compound  space group  functional  bulk modulus [GPa]
Ni4Ca3SrC4  I-42m  PET-OMat-S (machine-learned potential)  92